Relaxed structures from a DFT study of Zn on Sn's site next to interstitial H in SnO2 (P42/mnm)

They can include metastable forms and reference structures, such as a clean host or a free molecule. Learned potentials proposed many of the starting structures, and made any amorphous part.

A periodic cell (HO80Sn39Zn, net moment 1 μB), relaxed in HSE06:
121
Lattice="9.5091 -4.7546 -6.3757 -4.7546 -9.5091 6.3757 -9.5091 4.7546 -6.3757" pbc="T T T"
O 0.854 -1.073 -11.142
O 1.493 -3.339 -9.568
O -1.461 -1.465 -9.566
O -3.328 1.476 -9.55
O -3.839 -5.669 -7.98
O -0.902 -3.836 -7.974
O 3.834 -3.823 -7.974
Sn -2.364 -2.401 -7.971
Sn 2.365 -2.373 -7.974
O -3.81 -0.943 -7.979
O 0.9 -0.924 -7.998
O -5.648 0.871 -7.957
O -3.281 -8.054 -6.393
O -1.443 -6.192 -6.374
O 3.303 -6.196 -6.377
Sn -4.755 -4.76 -6.376
Sn 0.011 -4.762 -6.374
Sn 4.751 -4.728 -6.373
O -3.288 -3.31 -6.369
O 1.449 -3.289 -6.372
O 6.198 -3.275 -6.375
O -6.193 -1.466 -6.374
O -1.451 -1.469 -6.371
Sn -4.703 -0.049 -6.372
Sn -0.001 -0.01 -6.393
O -8.048 1.453 -6.376
O -3.313 1.46 -6.383
H -9.355 3.175 -5.225
O -0.925 -8.584 -4.785
O 3.844 -8.576 -4.789
Sn -7.134 -7.12 -4.771
Sn -2.403 -7.148 -4.809
Sn 2.388 -7.127 -4.784
Sn 7.12 -7.13 -4.796
O -3.837 -5.671 -4.774
O 0.937 -5.672 -4.775
O 5.672 -5.67 -4.792
O -5.663 -3.823 -4.781
O -0.903 -3.837 -4.774
O 3.821 -3.822 -4.77
Sn -7.123 -2.383 -4.781
Sn -2.357 -2.401 -4.766
Sn 2.36 -2.363 -4.773
O -8.581 -0.933 -4.787
O -3.797 -0.938 -4.763
O 0.902 -0.903 -4.774
O -5.644 0.879 -4.793
Sn -7.058 2.319 -4.778
O -5.712 -8.544 -4.709
O -1.469 -10.954 -3.2
Sn -4.812 -9.472 -3.192
Sn -0.005 -9.494 -3.193
Sn 4.749 -9.506 -3.194
O -3.288 -8.1 -3.205
O 1.46 -8.05 -3.191
O 6.216 -8.062 -3.197
O -6.235 -6.168 -3.174
O -1.468 -6.225 -3.2
O 3.309 -6.212 -3.186
Sn -0.005 -4.776 -3.183
Sn 4.772 -4.767 -3.196
Sn -9.507 -4.746 -3.187
Sn -4.746 -4.74 -3.183
O -8.048 -3.296 -3.186
O -3.274 -3.291 -3.157
O 1.452 -3.298 -3.168
O -10.972 -1.462 -3.186
O -6.197 -1.458 -3.187
O -1.409 -1.47 -3.17
Sn -9.502 -0.017 -3.188
Sn -4.735 -0.014 -3.174
O -3.334 1.481 -3.211
Sn 2.36 -11.869 -1.61
O 0.904 -10.423 -1.6
O -5.693 -8.573 -1.579
O -0.924 -8.584 -1.595
O 3.838 -8.583 -1.594
Sn -7.143 -7.115 -1.595
Sn -2.387 -7.143 -1.606
Sn 2.385 -7.138 -1.593
O -8.606 -5.671 -1.589
O -3.844 -5.696 -1.598
O 0.93 -5.684 -1.59
O -10.433 -3.828 -1.602
O -5.666 -3.822 -1.59
O -0.908 -3.845 -1.592
Sn 2.449 -2.456 -1.588
Sn -11.899 -2.374 -1.577
Sn -7.121 -2.375 -1.592
Sn -2.335 -2.352 -1.551
O -8.578 -0.926 -1.594
O -3.811 -0.908 -1.576
O 0.938 -0.932 -1.616
Zn 4.543 -13.914 -0.028
O -1.475 -10.954 0
O 3.29 -10.955 -0.005
Sn -0.006 -9.507 0
O -3.298 -8.065 -0.005
O 1.458 -8.057 0.001
O -10.968 -6.22 -0.005
O -6.233 -6.185 -0.005
O -1.463 -6.217 -0.004
Sn -4.753 -4.759 -0.003
Sn -0.005 -4.77 0.002
Sn -9.52 -4.734 -0.005
O -8.049 -3.293 0
O -3.298 -3.317 -0.001
O -1.377 -1.491 0.038
O -5.704 -8.561 1.541
O 0.909 -10.427 1.595
O -0.926 -8.588 1.595
Sn -7.158 -7.108 1.581
Sn -2.381 -7.138 1.594
O -8.615 -5.669 1.583
O -3.844 -5.694 1.593
O -0.898 -3.828 1.6
Sn -4.828 -9.43 3.146
O -1.466 -10.961 3.207
O -3.291 -8.081 3.194
O -6.244 -6.171 3.164
O -5.734 -8.539 4.677

A periodic cell (HO80Sn39Zn, charge -1), relaxed in HSE06:
121
Lattice="9.5091 -4.7546 -6.3757 -4.7546 -9.5091 6.3757 -9.5091 4.7546 -6.3757" pbc="T T T"
O 0.915 -0.914 -11.166
O 1.443 -3.293 -9.568
O -1.462 -1.45 -9.581
O -3.313 1.438 -9.539
O -3.818 -5.672 -7.951
O -0.917 -3.829 -7.973
O 3.813 -3.845 -7.969
Sn -2.367 -2.368 -7.986
Sn 2.376 -2.384 -7.971
O -3.837 -0.931 -7.969
O 0.919 -0.923 -7.98
O -5.682 0.918 -7.967
O -3.28 -8.066 -6.37
O -1.451 -6.209 -6.372
O 3.302 -6.198 -6.375
Sn 0.001 -4.754 -6.375
Sn -4.672 -4.704 -6.371
Sn 4.774 -4.733 -6.376
O -3.247 -3.288 -6.377
O 1.445 -3.298 -6.375
O -6.214 -1.45 -6.383
O -1.447 -1.452 -6.385
Sn -4.748 0.008 -6.374
O -8.062 1.459 -6.374
O -3.293 1.456 -6.376
O 6.206 -3.32 -6.344
O -5.663 -8.55 -4.796
O -0.903 -8.595 -4.753
O 3.846 -8.569 -4.789
Sn -7.197 -7.182 -4.787
Sn -2.361 -7.153 -4.78
Sn 7.103 -7.156 -4.779
Sn 2.386 -7.128 -4.784
O -3.838 -5.696 -4.791
O 0.92 -5.678 -4.78
O 5.655 -5.7 -4.769
O -5.636 -3.797 -4.783
O -0.916 -3.828 -4.781
O 3.816 -3.839 -4.772
Sn -7.121 -2.368 -4.781
Sn -2.361 -2.359 -4.774
Sn 2.367 -2.38 -4.774
O -3.86 -0.964 -4.8
O -8.591 -0.923 -4.784
O 0.919 -0.925 -4.767
O -5.721 0.894 -4.801
Sn -7.133 2.383 -4.782
O -3.349 1.411 -3.285
O -1.45 -10.972 -3.184
Sn 4.706 -9.561 -3.184
Sn -4.759 -9.5 -3.2
Sn 0.055 -9.549 -3.151
O 6.198 -8.078 -3.177
O -3.306 -8.047 -3.191
O 1.467 -8.046 -3.188
O -6.235 -6.217 -3.212
O -1.466 -6.197 -3.192
O 3.289 -6.208 -3.179
Sn -9.505 -4.752 -3.185
Sn -4.764 -4.766 -3.194
Sn -0.002 -4.756 -3.186
Sn 4.74 -4.765 -3.184
O -8.045 -3.297 -3.189
O -3.289 -3.318 -3.192
O 1.459 -3.312 -3.182
O -10.957 -1.458 -3.182
O -1.454 -1.46 -3.183
O -6.215 -1.447 -3.187
Sn -9.509 -0.002 -3.189
Sn -4.753 0.009 -3.2
Zn 2.288 -12.102 -1.691
O -5.672 -8.587 -1.6
O -0.937 -8.573 -1.604
O 3.846 -8.581 -1.571
Sn -7.131 -7.13 -1.586
Sn -2.38 -7.129 -1.598
Sn 2.374 -7.138 -1.588
O -8.587 -5.671 -1.589
O -3.845 -5.686 -1.601
O 0.914 -5.683 -1.59
O -10.423 -3.83 -1.588
O -5.679 -3.837 -1.601
O -0.925 -3.833 -1.594
Sn -11.888 -2.384 -1.59
Sn -7.123 -2.369 -1.592
Sn -2.387 -2.374 -1.594
Sn 2.381 -2.377 -1.591
O -8.587 -0.92 -1.594
O -3.851 -0.939 -1.598
O 0.942 -0.942 -1.597
O 0.958 -10.389 -1.535
H 2.522 -10.258 -0.376
O -1.487 -10.963 0.006
O 3.225 -10.798 0.033
Sn -4.745 -9.511 0.002
Sn -0.037 -9.511 -0.01
O -3.292 -8.055 -0.001
O 1.471 -8.07 0.016
O -10.959 -6.212 0.004
O -6.208 -6.212 -0.004
O -1.455 -6.206 -0.003
Sn -9.506 -4.751 0.015
Sn -4.763 -4.762 0.001
Sn -0.003 -4.749 0
O -8.051 -3.291 -0.002
O -3.305 -3.315 -0.01
O -1.467 -1.476 0.014
Sn -0.018 -0.001 -0.023
O 0.906 -10.43 1.595
O -5.662 -8.599 1.582
O -0.922 -8.58 1.596
Sn -7.12 -7.131 1.631
Sn -2.376 -7.123 1.594
O -8.583 -5.669 1.588
O -3.814 -5.665 1.585
O -0.931 -3.841 1.597
O -1.447 -10.969 3.189
Sn -4.766 -9.485 3.206
O -3.281 -8.051 3.184
O -6.21 -6.218 3.165
O -5.643 -8.61 4.789

A periodic cell (HO80Sn39Zn, net moment 1 μB), relaxed in DD-r2SCAN (24.3% exact exchange):
121
Lattice="9.4416 -4.7208 -6.343 -4.7208 -9.4416 6.343 -9.4416 4.7208 -6.343" pbc="T T T"
O 0.848 -1.063 -11.085
O 1.477 -3.315 -9.52
O -1.45 -1.452 -9.517
O -3.308 1.466 -9.501
O 0.893 -0.918 -7.957
O -3.813 -5.629 -7.939
O -0.9 -3.806 -7.933
O 3.802 -3.792 -7.934
Sn -2.349 -2.383 -7.931
Sn 2.345 -2.355 -7.933
O -3.783 -0.937 -7.939
O -5.611 0.867 -7.916
O -3.266 -8.002 -6.361
Sn -0.003 -0.008 -6.361
O -3.293 1.45 -6.351
O -1.436 -6.147 -6.342
O 3.278 -6.148 -6.345
Sn -4.724 -4.725 -6.344
Sn 0.008 -4.728 -6.341
Sn 4.714 -4.693 -6.341
O -3.269 -3.287 -6.337
O 1.435 -3.267 -6.339
O 6.149 -3.251 -6.343
O -6.15 -1.452 -6.341
O -1.442 -1.455 -6.339
Sn -4.671 -0.048 -6.339
O -7.996 1.443 -6.343
H -9.288 3.156 -5.207
O -0.923 -8.519 -4.761
O 3.813 -8.51 -4.765
Sn -2.392 -7.098 -4.786
Sn 2.369 -7.075 -4.759
Sn 7.069 -7.076 -4.771
O 0.93 -5.632 -4.751
O 5.632 -5.63 -4.769
O -5.627 -3.792 -4.757
O -0.9 -3.807 -4.751
Sn -7.076 -2.364 -4.757
O -8.522 -0.926 -4.763
O -5.608 0.876 -4.769
Sn -7.011 2.306 -4.754
O -5.676 -8.481 -4.684
Sn -7.086 -7.067 -4.748
O -3.812 -5.631 -4.75
O 3.789 -3.792 -4.745
Sn -2.343 -2.382 -4.742
Sn 2.34 -2.345 -4.749
O -3.771 -0.932 -4.738
O 0.895 -0.897 -4.749
O -1.46 -10.872 -3.184
Sn -4.78 -9.404 -3.177
Sn -0.008 -9.424 -3.177
Sn 4.713 -9.436 -3.178
O -3.269 -8.043 -3.187
O 1.445 -7.993 -3.175
O 6.168 -8.004 -3.182
O -1.459 -6.178 -3.185
O 3.285 -6.164 -3.17
O -6.191 -6.12 -3.158
Sn -9.443 -4.712 -3.171
Sn -4.715 -4.704 -3.167
Sn -0.008 -4.74 -3.168
Sn 4.737 -4.732 -3.18
O -7.995 -3.273 -3.17
O 1.436 -3.274 -3.15
O -1.398 -1.457 -3.155
O -10.896 -1.448 -3.169
O -6.154 -1.443 -3.171
Sn -9.438 -0.015 -3.172
Sn -4.704 -0.012 -3.158
O -3.314 1.471 -3.195
O -3.255 -3.267 -3.141
Sn 2.34 -11.782 -1.601
O 0.896 -10.349 -1.592
O -5.656 -8.509 -1.572
O -0.922 -8.52 -1.587
O 3.807 -8.518 -1.586
Sn -7.094 -7.062 -1.587
Sn -2.372 -7.09 -1.598
Sn 2.365 -7.085 -1.585
O -3.817 -5.655 -1.59
O -8.546 -5.631 -1.581
O 0.923 -5.643 -1.582
O -10.364 -3.798 -1.594
O -5.629 -3.79 -1.582
O -0.905 -3.813 -1.584
Sn -11.82 -2.358 -1.569
Sn -7.073 -2.357 -1.584
Sn 2.429 -2.437 -1.58
O -8.518 -0.92 -1.586
O -3.784 -0.901 -1.569
O 0.928 -0.925 -1.604
Sn -2.321 -2.331 -1.545
Zn 4.504 -13.823 -0.028
O -1.466 -10.873 0
O 3.264 -10.873 -0.005
Sn -0.009 -9.438 0
O -3.278 -8.008 -0.005
O 1.443 -8 0
O -10.891 -6.172 -0.006
O -1.453 -6.169 -0.004
O -6.189 -6.136 -0.005
Sn -9.456 -4.698 -0.006
Sn -4.721 -4.723 -0.003
Sn -0.007 -4.734 0.001
O -7.997 -3.269 0
O -3.277 -3.291 -0.002
O -1.365 -1.473 0.036
O -5.668 -8.496 1.532
O 0.901 -10.353 1.587
O -0.923 -8.524 1.587
Sn -7.11 -7.055 1.572
Sn -2.367 -7.086 1.586
O -3.817 -5.653 1.585
O -8.555 -5.628 1.575
O -0.897 -3.796 1.591
Sn -4.797 -9.36 3.129
O -6.2 -6.123 3.147
O -1.458 -10.88 3.192
O -3.271 -8.024 3.177
O -5.699 -8.476 4.651

A periodic cell (HO80Sn39Zn, charge -1), relaxed in DD-r2SCAN (24.3% exact exchange):
121
Lattice="9.4416 -4.7208 -6.343 -4.7208 -9.4416 6.343 -9.4416 4.7208 -6.343" pbc="T T T"
O 0.91 -0.909 -11.11
O 1.431 -3.27 -9.519
O -1.45 -1.438 -9.532
O -3.29 1.427 -9.491
O -3.787 -5.633 -7.91
O -0.912 -3.8 -7.932
O 3.783 -3.816 -7.929
Sn -2.35 -2.351 -7.945
Sn 2.359 -2.366 -7.931
O -3.809 -0.926 -7.928
O 0.915 -0.918 -7.939
O -5.644 0.914 -7.926
O -6.169 -1.438 -6.351
O -1.434 -1.439 -6.352
O -3.258 -8.011 -6.337
O -1.439 -6.164 -6.339
O 3.28 -6.152 -6.342
Sn -4.639 -4.672 -6.338
Sn 0 -4.72 -6.342
Sn 4.739 -4.7 -6.344
O -3.225 -3.266 -6.343
O 1.433 -3.275 -6.342
O 6.159 -3.298 -6.311
Sn -4.715 0.008 -6.342
O -8.007 1.448 -6.342
O -3.272 1.444 -6.344
O -5.624 -8.486 -4.77
O 3.818 -8.506 -4.764
Sn -7.143 -7.129 -4.764
Sn -2.344 -7.103 -4.755
Sn 2.369 -7.077 -4.759
Sn 7.053 -7.104 -4.755
O -3.809 -5.658 -4.766
O 0.915 -5.639 -4.756
O -5.598 -3.769 -4.758
O -0.911 -3.798 -4.757
Sn -7.071 -2.351 -4.757
O -3.831 -0.958 -4.775
O -8.528 -0.918 -4.759
O -5.683 0.89 -4.776
Sn -7.083 2.368 -4.758
O -0.898 -8.533 -4.728
O 5.616 -5.661 -4.745
O 3.786 -3.81 -4.747
Sn 2.349 -2.362 -4.749
Sn -2.344 -2.342 -4.749
O 0.913 -0.918 -4.741
O -3.327 1.4 -3.27
O -1.437 -10.892 -3.168
Sn 4.676 -9.49 -3.166
Sn -4.724 -9.433 -3.183
O -3.283 -7.993 -3.173
O 1.456 -7.992 -3.171
O 6.152 -8.022 -3.16
O -6.188 -6.17 -3.195
O -1.453 -6.152 -3.176
O 3.267 -6.162 -3.163
Sn -9.438 -4.717 -3.169
Sn -4.729 -4.732 -3.177
Sn -0.002 -4.721 -3.17
Sn 4.707 -4.73 -3.168
O -7.99 -3.275 -3.173
O -3.267 -3.296 -3.176
O 1.446 -3.289 -3.165
O -10.877 -1.446 -3.165
O -6.17 -1.435 -3.171
O -1.442 -1.447 -3.167
Sn -9.441 -0.002 -3.172
Sn -4.721 0.008 -3.183
Sn 0.057 -9.485 -3.135
Zn 2.268 -12.009 -1.682
O -5.632 -8.524 -1.592
O -0.928 -8.512 -1.596
O 3.817 -8.518 -1.562
Sn -7.08 -7.079 -1.578
Sn -2.361 -7.079 -1.59
Sn 2.357 -7.087 -1.58
O -8.524 -5.633 -1.582
O -3.814 -5.648 -1.592
O 0.909 -5.645 -1.582
O -10.351 -3.801 -1.58
O -5.64 -3.808 -1.592
O -0.92 -3.803 -1.586
Sn -11.804 -2.367 -1.582
Sn -7.072 -2.352 -1.583
Sn -2.369 -2.356 -1.586
Sn 2.363 -2.359 -1.583
O -8.524 -0.915 -1.586
O -3.823 -0.935 -1.59
O 0.934 -0.934 -1.59
O 0.956 -10.322 -1.527
H 2.508 -10.19 -0.385
O -1.474 -10.882 0.006
O 3.206 -10.722 0.033
Sn -4.71 -9.443 0.001
Sn -0.033 -9.445 -0.009
O -3.269 -8 -0.001
O 1.457 -8.014 0.015
O -10.88 -6.164 0.004
O -6.162 -6.166 -0.003
O -1.442 -6.16 -0.004
Sn -9.438 -4.717 0.014
Sn -4.728 -4.728 0.001
Sn -0.003 -4.714 0
O -7.996 -3.269 -0.002
O -3.282 -3.293 -0.01
O -1.454 -1.462 0.014
Sn -0.02 0.003 -0.023
O 0.903 -10.356 1.587
O -5.624 -8.534 1.572
O -0.917 -8.518 1.587
Sn -7.069 -7.08 1.623
Sn -2.358 -7.073 1.586
O -8.519 -5.631 1.578
O -3.784 -5.626 1.578
O -0.926 -3.811 1.589
O -6.163 -6.17 3.148
O -1.436 -10.888 3.172
Sn -4.736 -9.413 3.191
O -3.26 -7.995 3.168
O -5.609 -8.542 4.765

A periodic cell (HO80Sn39Zn, net moment 1 μB), relaxed in HSEsol:
121
Lattice="9.4363 -4.7181 -6.3447 -4.7181 -9.4363 6.3447 -9.4363 4.7181 -6.3447" pbc="T T T"
O 0.838 -1.065 -11.095
O 1.477 -3.314 -9.521
O -1.452 -1.452 -9.518
O -3.305 1.466 -9.504
O 0.891 -0.917 -7.96
O -3.811 -5.625 -7.941
O -0.899 -3.805 -7.935
O 3.801 -3.791 -7.936
Sn -2.35 -2.381 -7.931
Sn 2.344 -2.354 -7.935
O -3.784 -0.934 -7.94
O -5.61 0.87 -7.919
O -3.261 -8.001 -6.365
Sn -0.004 -0.008 -6.363
O -3.289 1.45 -6.353
O -1.436 -6.144 -6.343
O 3.276 -6.145 -6.346
Sn -4.721 -4.722 -6.345
Sn 0.008 -4.724 -6.343
Sn 4.711 -4.69 -6.342
O -3.267 -3.284 -6.338
O 1.435 -3.264 -6.341
O 6.146 -3.247 -6.344
O -6.148 -1.451 -6.343
O -1.443 -1.455 -6.34
Sn -4.671 -0.045 -6.341
O -7.993 1.443 -6.346
H -9.302 3.157 -5.232
O -0.92 -8.515 -4.763
O 3.813 -8.506 -4.766
Sn -2.39 -7.095 -4.787
Sn 2.368 -7.071 -4.76
Sn 7.065 -7.072 -4.77
O -3.81 -5.628 -4.752
O 0.928 -5.627 -4.752
O 5.628 -5.625 -4.77
O -5.621 -3.79 -4.758
O -0.9 -3.806 -4.752
Sn -7.071 -2.362 -4.758
Sn 2.338 -2.343 -4.75
O -8.518 -0.925 -4.763
O 0.894 -0.896 -4.751
O -5.606 0.877 -4.769
Sn -7.013 2.307 -4.755
O -5.669 -8.478 -4.692
Sn -7.081 -7.064 -4.749
O 3.788 -3.79 -4.746
Sn -2.343 -2.381 -4.742
O -3.77 -0.929 -4.74
O -1.463 -10.864 -3.185
Sn -4.776 -9.402 -3.182
Sn -0.008 -9.42 -3.178
Sn 4.711 -9.431 -3.178
O -3.264 -8.04 -3.19
O 1.446 -7.988 -3.176
O 6.165 -7.999 -3.181
O -1.46 -6.176 -3.186
O 3.282 -6.161 -3.17
O -6.188 -6.117 -3.16
Sn -9.436 -4.709 -3.172
Sn -4.711 -4.701 -3.168
Sn -0.009 -4.738 -3.168
Sn 4.733 -4.727 -3.18
O -7.988 -3.27 -3.171
O 1.433 -3.269 -3.152
O -1.397 -1.459 -3.154
O -10.89 -1.448 -3.17
O -6.151 -1.444 -3.171
Sn -9.433 -0.015 -3.172
Sn -4.701 -0.012 -3.159
O -3.312 1.471 -3.195
O -3.252 -3.263 -3.14
Sn 2.339 -11.777 -1.602
O 0.895 -10.343 -1.593
O -5.651 -8.506 -1.574
O -0.919 -8.516 -1.587
O 3.806 -8.514 -1.586
Sn -7.088 -7.059 -1.588
Sn -2.371 -7.088 -1.599
Sn 2.364 -7.081 -1.586
O -3.815 -5.651 -1.59
O -8.542 -5.628 -1.581
O 0.921 -5.639 -1.583
O -10.354 -3.795 -1.594
O -5.624 -3.789 -1.582
O -0.906 -3.814 -1.584
Sn -11.811 -2.357 -1.57
Sn -7.069 -2.355 -1.584
Sn 2.422 -2.429 -1.58
O -8.515 -0.919 -1.586
O -3.78 -0.898 -1.567
O 0.922 -0.921 -1.598
Sn -2.317 -2.329 -1.543
Zn 4.507 -13.81 -0.031
O -1.465 -10.868 0
O 3.261 -10.867 -0.005
Sn -0.008 -9.433 0
O -3.276 -8.003 -0.006
O 1.444 -7.995 0.001
O -10.887 -6.167 -0.005
O -1.454 -6.167 -0.004
O -6.185 -6.135 -0.005
Sn -9.45 -4.696 -0.006
Sn -4.718 -4.721 -0.003
Sn -0.008 -4.732 0.002
O -7.99 -3.267 0.001
O -3.273 -3.287 -0.001
O -1.352 -1.475 0.041
O -5.663 -8.494 1.535
O 0.901 -10.347 1.588
O -0.921 -8.52 1.587
Sn -7.104 -7.052 1.573
Sn -2.365 -7.082 1.586
O -8.551 -5.626 1.576
O -3.815 -5.649 1.585
O -0.896 -3.796 1.592
Sn -4.79 -9.358 3.133
O -6.197 -6.121 3.149
O -1.46 -10.872 3.192
O -3.266 -8.019 3.179
O -5.694 -8.475 4.657

A periodic cell (HO80Sn39Zn, charge -1), relaxed in HSEsol:
121
Lattice="9.4363 -4.7181 -6.3447 -4.7181 -9.4363 6.3447 -9.4363 4.7181 -6.3447" pbc="T T T"
O 0.909 -0.907 -11.112
O 1.431 -3.266 -9.521
O -1.451 -1.438 -9.534
O -3.287 1.428 -9.496
O -3.787 -5.629 -7.912
O -0.911 -3.799 -7.934
O 3.781 -3.816 -7.931
Sn -2.351 -2.351 -7.947
Sn 2.358 -2.365 -7.932
O -3.807 -0.924 -7.93
O 0.913 -0.916 -7.942
O -5.639 0.914 -7.928
O -6.165 -1.437 -6.352
O -1.435 -1.44 -6.354
O -3.254 -8.007 -6.338
O -1.439 -6.161 -6.34
O 3.279 -6.149 -6.343
Sn -4.643 -4.671 -6.339
Sn 0 -4.717 -6.344
Sn 4.737 -4.696 -6.346
O -3.224 -3.265 -6.345
O 1.433 -3.272 -6.343
O 6.16 -3.294 -6.32
Sn -4.711 0.009 -6.343
O -8.001 1.449 -6.342
O -3.268 1.445 -6.345
O -5.619 -8.481 -4.773
O 3.816 -8.503 -4.765
Sn -7.139 -7.122 -4.77
Sn -2.343 -7.099 -4.756
Sn 2.368 -7.072 -4.76
Sn 7.049 -7.101 -4.756
O -3.811 -5.657 -4.769
O 0.914 -5.635 -4.757
O -5.593 -3.767 -4.758
O -0.909 -3.797 -4.758
Sn 2.349 -2.36 -4.75
Sn -7.066 -2.349 -4.758
Sn -2.344 -2.342 -4.751
O -3.831 -0.957 -4.776
O -8.524 -0.916 -4.76
O -5.679 0.888 -4.777
Sn -7.078 2.367 -4.758
O -0.895 -8.53 -4.726
O 5.613 -5.656 -4.747
O 3.786 -3.807 -4.749
O 0.912 -0.917 -4.743
O -3.325 1.403 -3.267
O -1.433 -10.888 -3.166
Sn 4.671 -9.487 -3.167
Sn -4.723 -9.427 -3.184
O -3.281 -7.988 -3.174
O 1.456 -7.985 -3.172
O 6.148 -8.018 -3.161
O -6.186 -6.167 -3.197
O 3.264 -6.158 -3.163
O -1.454 -6.149 -3.176
Sn -9.432 -4.714 -3.168
Sn -4.726 -4.73 -3.178
Sn -0.002 -4.718 -3.17
Sn 4.705 -4.726 -3.169
O -7.984 -3.272 -3.172
O -3.263 -3.294 -3.177
O 1.448 -3.287 -3.166
O -10.872 -1.446 -3.166
O -6.167 -1.434 -3.171
O -1.442 -1.447 -3.168
Sn -9.436 -0.001 -3.173
Sn -4.718 0.009 -3.184
Sn 0.062 -9.48 -3.133
Zn 2.269 -12.012 -1.684
O -5.629 -8.52 -1.592
O -0.926 -8.51 -1.596
O 3.815 -8.513 -1.564
Sn -7.076 -7.074 -1.58
Sn -2.359 -7.076 -1.59
Sn 2.357 -7.081 -1.58
O -8.52 -5.628 -1.58
O -3.814 -5.645 -1.592
O 0.908 -5.64 -1.582
O -10.344 -3.799 -1.579
O -5.636 -3.807 -1.593
O -0.918 -3.801 -1.586
Sn -11.798 -2.365 -1.582
Sn -7.067 -2.351 -1.583
Sn -2.367 -2.355 -1.587
Sn 2.362 -2.358 -1.583
O -8.519 -0.913 -1.585
O -3.822 -0.934 -1.591
O 0.933 -0.933 -1.59
O 0.971 -10.31 -1.521
H 2.486 -10.191 -0.417
O -1.473 -10.877 0.005
O 3.194 -10.713 0.024
Sn -4.708 -9.439 0.001
Sn -0.033 -9.438 -0.007
O -3.265 -7.995 -0.001
O 1.457 -8.006 0.016
O -10.873 -6.162 0.005
O -6.159 -6.164 -0.004
O -1.442 -6.158 -0.004
Sn -9.433 -4.713 0.016
Sn -4.726 -4.725 0.001
Sn -0.002 -4.711 0
O -7.99 -3.265 -0.001
O -3.279 -3.29 -0.01
O -1.454 -1.463 0.014
Sn -0.02 0.002 -0.023
O 0.9 -10.349 1.589
O -5.619 -8.531 1.573
O -0.915 -8.513 1.589
Sn -7.064 -7.076 1.623
Sn -2.357 -7.069 1.586
O -8.513 -5.626 1.58
O -3.784 -5.623 1.578
O -0.925 -3.81 1.59
O -1.435 -10.882 3.174
Sn -4.732 -9.41 3.191
O -3.257 -7.99 3.169
O -6.163 -6.172 3.155
O -5.605 -8.537 4.766
